Computed values

With PBEsol, we obtain for N_O (site 2 of 5) in HfWO5 [Pm] (20% N) (remark: doubtful) a DOS within ~0.4 eV of EF of 0.571 states/eV per atom.